With r2SCAN+rVV10, we obtain for tetragonal (P4mm) PbZr0.5Ti0.5O3(001) sandwiched between short-circuited Ir(001) electrodes (16 cation planes thick, ending in (Zr,Ti)O2 below and PbO above, ordered alloy, fcc Ir strained to fit the film, abrupt single-domain model, polarized toward the top interface, planes counted from the interface that the polarization points away from) (remark: not checked against measurements) a DOS(E_F) of cation plane 13 of 0.00083 per eV per cation, a DOS(E_F) of cation plane 14 of 0.0026 per eV per cation, a DOS(E_F) of cation plane 15 of 0.019 per eV per cation and a DOS(E_F) of cation plane 16 of 0.12 per eV per cation.